{"formula": "half-reaction [PtCl(OH)4(H2O)]⁻(aq) + 2 H⁺(aq) + 2 e⁻ → [PtCl(OH)2(H2O)]⁻(aq) + 2 H2O", "xc": "r2SCAN-D4/SMD//B3LYP-D4 with no outer waters", "remark": "the same calculation in ωB97M-V/SMD missed its lab check; the method's mean absolute error on like measurements is 0.26 V", "standard reduction potential on the SHE scale [V]": 0.76}
{"formula": "near-interfacial V_O in an amorphous ZrO2/Al2O3 bilayer, both layers amorphous", "case": "5.2 Å into the amorphous Al2O3 from interface 1, at a site bonded to 3 Al", "xc": "TASK", "remark": "one site in one model; a nearby site is lower; a lower state of another sort isn't counted; a lower structure may be missing; the same calculation in HSE06 missed its lab check", "(+2/0) charge transition level above the a-ZrO2 VBM [eV]": 2.33}
{"formula": "non-crystalline In-Zn oxide of metal composition In:Zn = 1:5", "case": "O atom (bonded to 2 In and 2 Zn; 3.71 Å from the defect) at an O vacancy (charge 0; the missing O was bonded to 2 In and 2 Zn; nearest metals Zn at 1.7 Å, In at 1.9 Å, In at 2.3 Å, Zn at 2.3 Å and Zn at 2.9 Å)", "xc": "r2SCAN", "remark": "such values missed their lab check; a learned potential made the glass; it may ionize in a larger cell", "¹⁷O quadrupole coupling C_Q (eQV_zz/h) [MHz]": -2.63, "electric-field-gradient (EFG) asymmetry η": 0.46}
{"formula": "Ti2CN", "sg": "I41/amd, no. 141", "case": "O trapped at a vacancy of C, O next to 6 Ti, one N atom moved from its own site to a site of C", "xc": "r2SCAN", "smallest ħω of the three localized O modes in a rigid host lattice [meV]": 46, "O vibrational energy ħω (middle of three modes, frozen host lattice) [meV]": 47, "energy of the highest of the three local vibrational modes of O in a frozen host lattice [meV]": 48}
{"formula": "amorphous InGaZnO_x (In/Ga/Zn molar ratio 2/1/3)", "case": "O atom (bonded to 1 In, 1 Ga and 2 Zn; 2.41 Å from the defect) at an O vacancy holding one H (charge -1; as H on metal; the missing O was bonded to 2 In, 1 Ga and 1 Zn; nearest metals In at 1.8 Å, In at 2.2 Å, Ga at 2.4 Å, Zn at 2.8 Å and Zn at 3.4 Å)", "xc": "r2SCAN", "remark": "not checked against measurements; a learned potential made the glass; it may ionize in a larger cell; metals trap two of the electrons, and in HSE06 such forms are almost never as stable as charge +1; includes a lasting rearrangement of the glass; without the cell's charged background, about 0.2 eV higher per unit of positive charge; with the core hole its sign may differ", "O 1s binding energy shift in the initial-state approximation, relative to the O mean in the pristine film [eV]": 0.51, "initial-state ΔBE(O 1s) vs. the same atom without the defect [eV]": 0.40}
{"formula": "In-on-Hf substitutional defect near the amorphous HfO2/amorphous In3GaZn2O8 heterointerface", "case": "0.7 Å into the amorphous HfO2 from interface 2, at a site bonded to 8 O", "xc": "HSE06", "remark": "one site in one model; a metastable level; includes a wider rearrangement of the stack; involves a charge at which the stack's own anions bond to each other; this method missed its lab check; includes rebonding", "mass-weighted displacement ΔQ between charge states +1 and 0 [amu^½ Å]": 17.4}
{"formula": "surface-hydroxylated m-ZrO2(001) having 7.5 bridging hydroxyls (OH) per nm² and then taking up 3.7 HCl/nm²", "case": "1.07 nm² cell", "xc": "r2SCAN+rVV10", "mean QTAIM (Bader) atomic charge in the starting surface, surface Zr subsequently bonded to 1 added Cl [e]": 2.65, "mean atoms-in-molecules (AIM) Bader charge after the modification for surface Zr having 1 added Cl in its coordination shell [e]": 2.68, "average backbond length to O before the modification for surface Zr bound to 1 of the added Cl (intact backbonds only) [Å]": 2.110, "mean bond distance from surface Zr carrying 1 added Cl to its back-bonded O neighbors, intact bonds, after modification [Å]": 2.153}
{"formula": "4H-SiC(0001), with one OH on each top Si atom", "case": "reaction O-H* + InMe3 → O-InMe2* + CH4 (first ligand exchange), 0.98 nm² cell", "xc": "r2SCAN+rVV10", "remark": "on the hexagonally stacked one of this polytype's two terraces", "TS bond length of the new H-C bond [Å]": 1.53, "TS bond length of the new In-O bond [Å]": 2.48, "TS bond length of the scissile O-H bond [Å]": 1.13, "TS bond length of the scissile In-C bond [Å]": 2.41, "lower limit for the imaginary reaction-coordinate frequency of the activated complex [cm-1]": 786}
{"formula": "a-Al2O3/β-Ga2O3(-201)", "case": "Al atom (bonded to 5 O at 1.76 to 2.04 Å; 3.2 Å from the defect's centre; 3.8 Å into the amorphous Al2O3 from the interface) at an O vacancy (charge +2; 1.9 Å into the amorphous Al2O3 from the interface) in a stack", "xc": "r2SCAN ΔSCF on HSE06 geometries", "remark": "atoms' shifts narrowly missed their lab check; one small model of the interface; the glass has partly ordered; the frozen core made Al's shifts 12% off in test molecules", "Al 2p core-electron binding energy shift (ΔCEBE), zeroed at the interior average of the amorphous Al2O3 film without the defect [eV]": 1.18}
{"formula": "bare β-Si3N4(0001)", "case": "C atom (in C5H5Mg; bonded to H, 2 C and Mg; one of 2 alike) of reacted MgCp2 (split into C5H5Mg (on N and Si) and C5H5 (on Si)), coverage 0.67 per nm²", "xc": "PBEsol ΔSCF on r2SCAN+rVV10 geometries", "remark": "its lab check passed, but had no case like this; the surface is metastable, as it has a lower form; other products may be lower", "C 1s binding energy (referenced to the vacuum level of the adsorbate-free surface, calibrated to one measured line) [eV]": 290.28}
{"formula": "SiO2/4H-SiC structure (polar faces) after nitridation", "case": "Si atom (bonded to 1 H at 1.80 Å and 3 C at 1.81 Å; bonded to the added H; 3.8 Å into the 4H-SiC from the interface at the Si face (0001) of 4H-SiC) at interstitial H (charge +1; 2.0 Å into the 4H-SiC from the interface at the Si face (0001) of 4H-SiC) in a stack", "xc": "HSE06", "remark": "one small model of the interface", "net charge on Si from ground-state IAO population analysis [e]": 1.16}
{"formula": "aqueous oxidation of the Si-B bond of Si(OH)3-BH3⁻ (a cluster model of boron-doped silicon) by HO2⁻", "case": "3 further explicit waters, etchant at 1 mol/L, one-step oxidation", "xc": "DLPNO-CCSD(T)/CBS//B3LYP-D4 plus ωB97M-V/SMD solvation", "remark": "this method missed its lab check; continuum solvation is poor at so high a charge", "largest free energy barrier at 25 °C measured from the reactants or any preceding minimum [kJ mol⁻¹]": 68.8, "decadic logarithm of the Eyring–Polanyi rate per bond in s⁻¹ at 25 °C with etchant at 1 mol dm⁻³": 0.7}
{"formula": "α-cristobalite SiO2(101) with 4.9 single silanols per nm²", "case": "reaction O-Al(iBu)2* + NH3 → O-Al(iBu)(NH2)* + isobutane (co-reactant's ligand exchange; following O-H* + Al(iBu)3 → O-Al(iBu)2* + isobutane; the grafted Al is bonded to one O and one OH of the surface), 1.63 nm² cell", "xc": "r2SCAN+rVV10", "TS bond length of the new Al-N bond [Å]": 1.96, "TS bond length of the new H-O bond [Å]": 1.73, "TS bond length of the new H-C bond [Å]": 1.33, "TS bond length of the scissile N-H bond [Å]": 1.05, "TS bond length of the scissile O-H bond [Å]": 1.33, "TS bond length of the scissile Al-C bond [Å]": 2.10}
{"formula": "zirconium(IV) silicate", "sg": "I41/amd, no. 141", "case": "silicon vacancy (V(Si)), net spin 2 μB at charge 0 and 1 μB at charge -1", "xc": "HISS", "remark": "the same atoms are lower as another defect; this method missed its lab check", "ε(0/-) − Ev [eV]": 2.82, "Ec − ε(0/-) [eV]": 4.60}
{"formula": "the aqueous cleavage of the Zr-O bond of ZrF3-OSi(OH)3 (a cluster model of a silicate of Zr) by HCl", "case": "3 further explicit waters, etchant at 1 mol/L, its parts already together, a path on which the metal first binds the new group", "xc": "r2SCAN-D4/SMD//B3LYP-D4", "remark": "this method missed its lab check; the metal has fewer neighbors than in many solids, so may react far more easily than its film; the metal may hold too few waters; ωB97M-V's barriers on metals are below measured ones; forms with a further bridge, which can be much lower, were left out", "largest free energy barrier at 25 °C measured from the reactants or any preceding minimum [kJ mol⁻¹]": 40.9, "log10(k_Eyring/s⁻¹) per bond at 25 °C with 1 mol/L pre-associated etchant": 5.6}
{"formula": "gallium mononitride", "case": "sulfur–manganese defect pair (S(N)–Mn(Ga)), charge +1, spin 2, about Cs symmetry, nucleus: N with 4 Ga at 1.96 to 1.98 Å, 2.75 Å from the atom with the most spin", "xc": "r2SCAN on HSE06 geometries", "¹⁴N nuclear quadrupole coupling constant [MHz]": 0.22, "spin-up minus spin-down electron count in the atom's Voronoi cell [electrons]": 0.026}